Simulation summary

Task: estimate the HSE06, on the structure from PBE0 result for Na3Sr2SbO6 (C2/m).
Answer: optical dielectric constant ε∞ calculated with HSE06 2.97

Q: What does r2SCAN+rVV10 give for Sc3Ni2 (P4/mbm)?
A: The current spin polarisation (positive for majority spin) is 0.00 %, the rms electron velocity at the Fermi level is 2.49 10⁵ m/s, the minimum directional plasma frequency is 2.22 eV, the resistivity–mean free path product is 19.2 10⁻¹⁶ Ω m², the ρλ along the best axis is 12.8 10⁻¹⁶ Ω m² and the ρλ figure of merit along the least favorable axis is 25.6 10⁻¹⁶ Ω m².

Q: What does r2SCAN+U give for CrZr2O6 (P-1)?
A: The crystallographic density Dx is 5.65 g cm⁻³ and the energy above the convex hull of competing phases is 140 meV atom⁻¹.

Task: estimate the r2SCAN result for Ti2Ni2In (P4_2/mnm).
Answer: calculated electronic band gap 0.00 eV

Q: What does Boltzmann equation in the hybrid HSE06 give for strontium scandate (Cmcm)?
A: The proportion of κ_lat carried by interband phonon tunnelling at room temperature in HSE06 is 5.42 %, the lattice thermal conductivity anisotropy ratio κ_max/κ_min at room temperature (BTE, HSE06) is 1.61, the lowest directional lattice thermal conductivity at room temperature from the Boltzmann transport equation with HSE06 is 6.65 W/(m K), the mean phonon Γ/ω (HSE06, 300 K) is 2.1 % and the HSE06-BTE ⟨κl⟩ at room temperature is 8.29 W/(m K).

Q: What does r2SCAN give for Mg2Pd3Au (Cmmm)?
A: The crystallographic density Dx is 9.83 g cm⁻³, the energy above the convex hull of competing phases is -2 meV atom⁻¹ and the D(EF) is 0.24 per eV per atom.

Q: What does r2SCAN+U give for CsCuO (Cmcm)?
A: The calculated electronic band gap is 1.70 eV.

Q: What does r2SCAN give for YAlGeO5 (Pbam)?
A: The energy above the convex hull of competing phases is 16 meV atom⁻¹ and the cohesive energy is 6.22 eV/atom.

Q: What does r2SCAN give for a (110)-oriented CaNi5Si2 surface (Immm) (no spin)?
A: The E_vac − EF is 3.70 eV.

Task: estimate the r2SCAN result for Zn4Ta2O9 (P-3c1).
Answer: κL along a at room temperature (BTE, r2SCAN) 2.91 W/(m K), r2SCAN lattice thermal conductivity κL in the b direction at room temperature from the phonon Boltzmann equation 2.91 W/(m K), lattice thermal conductivity along the c axis at room temperature (BTE, r2SCAN) 3.10 W/(m K), phonon mean free path at which the normalized cumulative κL reaches 0.5 (BTE with r2SCAN, T = 300 K) 23.1 nm, directionally averaged lattice thermal conductivity κl at room temperature for a monoisotopic composition (Peierls–Boltzmann equation, r2SCAN) 3.01 W/(m K) and 4ph scattering rate Γ_4ph normalised by the total rate for heat-carrying modes at room temperature (BTE with r2SCAN force constants) 14.1 %

Q: What does r2SCAN+rVV10 give for Ba2La2Se5 (Cmce)?
A: The total magnetic moment per atom is 0.00 μB/atom.

Task: estimate the r2SCAN result for ScAlN2 (Pmc2_1) (remark: without LO-TO splitting).
Answer: maximum zone-center phonon frequency (no LO-TO splitting) 737 cm-1

Q: What does r2SCAN+rVV10 give for a (112)-oriented CsAs2Te4 surface (P-1) (remark: perhaps lowered by a distortion)?
A: The E_surf is 0.23 J/m^2.

Task: estimate the r2SCAN result for Ti2MoB6 (P6/mmm).
Answer: total magnetic moment per atom 0.00 μB/atom

Experimentally, HfN (Fm-3m) has a formation enthalpy of -369.2 kJ/mol (298.15 K).
Task: estimate the r2SCAN result for hafnium(III) nitride (P-6m2).
Answer: formation energy from the elements -1.53 eV/atom

Q: What does r2SCAN give for TlCuZrSe3 (Cmcm)?
A: The formation energy from the elements is -1.03 eV/atom.